Computed values

When tetragonal TaMo$_{2}$O$_{6}$ (space group P4$_{2}$/mnm) is calculated with r2SCAN, the elongation of the Wulff shape is 1.2, the equilibrium crystal shape (ECS) flatness is 1, the largest {hkl} Wulff area fraction is 39 %, the ⟨γ⟩_Wulff is 1.39 J/m^2, the E$_{f}$ of a 5 nm nanoparticle is -2.247 eV per atom and the equilibrium morphology sphericity is 0.93. When the (010) surface of Pd8Au2Al (space group C2/m) is calculated with r2SCAN, the specific surface energy is 1.59 J/m^2. When Y4TlS2 (space group Cmcm) is calculated with r2SCAN, the cell volume per atom is 25.1 Å³ per atom. When orthorhombic Nb$_{15}$OsB$_{16}$ (space group Cmm2) is calculated with r2SCAN, the cell volume per atom is 11.3 Å³ per atom. We ran r2SCAN on rhombohedral ScTa$_{4}$C$_{5}$ (space group R$\bar{3}$m) and found that its E$_{f}$ is -0.76 eV per atom. We ran r2SCAN on the tetragonal Cu$_{7}$AuIn$_{8}$Te$_{16}$(100) surface (space group I$\bar{4}$) and found that its specific surface energy is 0.33 J/m^2. When trigonal GaSiO$_{3}$ (space group P$\bar{3}$1m) is calculated with r2SCAN+rVV10, the cell volume per atom is 11.4 Å³ per atom. When LaAgF4 (space group P3) is calculated with r2SCAN, the E$_{f}$ is -3.38 eV per atom. We ran r2SCAN on tetragonal Ce$_{2}$MgSi$_{2}$ (space group P4/mbm) and found that its E$_{f}$ is -0.68 eV per atom. When orthorhombic SrCu$_{5}$Ga$_{7}$ (space group Imm2) is calculated with r2SCAN, the magnetization M is 0.00 Bohr magnetons per atom. When monoclinic Ag$_{2}$In$_{2}$SeS$_{3}$ (space group C2) is calculated with r2SCAN, the cell volume per atom is 25.4 Å³ per atom. When Mn2As3O6Br (space group P2/c) is calculated with r2SCAN+U+rVV10, the E$_{f}$ is -1.54 eV per atom.